DFT results

Within harmonic transition-state theory on RPBE//rev-vdW-DF2, N2H4* → NH2NH* + H* on Cp-precovered Ru(10-15) (1.8 Cp/nm²) (1.69 nm² cell) (remark: any barrier to entering the layer is left out) is found to have a log10 of the reactive uptake coefficient at 300 °C, excluding site blocking by the layer of -2.6. the elementary step (CH3)3CNH2(ad) → (CH3)3CNH(ad) + H(ad) on acac-modified Mo(110) (ligand density 2.3 nm⁻²) (1.75 nm² cell, acac: acetylacetonate) was studied in harmonic transition-state theory on RPBE//rev-vdW-DF2 (remark: the layer has a lower arrangement that the search missed; the barrier may be too high, as the path starts above the reactants' lowest state; any barrier to entering the layer is left out; may be too fast, as any rise to the separated fragments isn't counted), where its log10 of the reactive uptake coefficient at 300 °C, excluding site blocking by the layer equals -22.6. dissociation of adsorbed Ir(acac)(CO)2 into adsorbed Ir(acac)(CO) and CO on Ir(211) holding 4.4 Al adatoms per nm² (1.82 nm² cell, acac: acetylacetonate) was studied in harmonic transition-state theory on optB88-vdW//rev-vdW-DF2 (remark: the same calculation in rev-vdW-DF2 missed its lab check on clean surfaces' barriers; only an estimate, as no saddle converged; may be too fast, as any rise to the separated fragments isn't counted), where its log10 of the probability of reaction per surface impingement from the gas at 300 °C equals 0.0. the elementary step RhF6* → RhF5* + F* on B-covered Rh(111) with 23.8 preadsorbed B atoms per nm² (1.01 nm² cell) was studied in harmonic transition-state theory on rev-vdW-DF2 (remark: this method missed its lab check on clean surfaces' barriers; the layer has a lower arrangement that the search missed; the surface itself rearranges; counts from the reactant's rearranged layer; may be too fast, as any rise to the separated fragments isn't counted), where its log10 of the probability of reaction per surface impingement from the gas at 300 °C equals 0.0.